First-principles data

Crystal  Space group  Case  Functional  Remark  E_surf [J/m2]
BaMg2PtAu(100)  I4mm  slab thickness = 6.6 Å  vdW-DF3-opt1  doubtful: it includes the strain energy of another functional's geometry  0.94
VCo2Si3(11-20)  R3m  slab thickness = 7.5 Å  LDA  doubtful: it includes the strain energy of another functional's geometry  2.46
ordered Sn0.4Ge0.6Se0.4Te0.6(11-20)  R3m  slab thickness = 4.2 Å  r2SCAN  -  0.19
HfZr2Cu  P4/mmm  (110) surface, 4.4 Å film  mBEEF  doubtful: it includes the strain energy of another functional's geometry  1.52